First-principles data

crystal & space group & theory & net magnetic moment μ [Bohr magnetons per atom] \\
\hline
Ba2YbTaO6 & Fm-3m & HSE06+D3 & 0.1 \\